{"formula": "ordered Al0.125In0.125Ga0.75As", "sg": "#6", "xc": "r²SCAN+D3(BJ)", "remark": "doubtful: it includes the strain energy of another functional's geometry", "formation energy referenced to the R3m phases of InGa3As4 and AlGa3As4 [meV atom⁻¹]": -1.823}